Simulation summary

With DFT-r2SCAN, we obtain for a S-on-Cl substitution in orthorhombic Ba3SiCl2 (Immm, no. 71) (substitution level 1/10) a substitution energy of 0.1 eV. With DFT (LDA), we obtain for a S-on-Te substitution in hexagonal Sc2TeSe (P63/mmc, no. 194) (substitution level 1/8) (remark: doubtful: it includes the strain energy of another functional's geometry) a substitution energy of -1.1 eV. With DFT-r2SCAN, we obtain for an Al-on-Fe substitution in tetrataenite (NiFe) (substitution level 1/16) a substitution energy of -0.8 eV. With DFT-HSE06, we obtain for I substituting for Se (site 5 of 5) in ZrPt3Se5Te3 (P3m1) (1 in 15) (remark: doubtful: it includes the strain energy of another functional's geometry) a substitution energy of 0.6 eV.